Calculated properties

With r2SCAN meta-GGA, we obtain for Zr2Zn3Ga (R-3m) a site magnetic moment (max.) of 0.58 μ_B, a saturation magnetic polarisation J_s of 0.00 T, an abs(P(E_F)) of 0.00 % and an energetic preference for ferromagnetism over the lowest-lying alternative ordering of -17 meV per magnetic atom.